With DFT-r2SCAN, we obtain for the (100) surface of La2(CN2)3 (C2/m) an E_vac − E_VBM of 5.20 eV.